[GGA-PBEsol] MnOsSi2 (space group P21), at 3 GPa: theoretical electronic band gap = 0.00 eV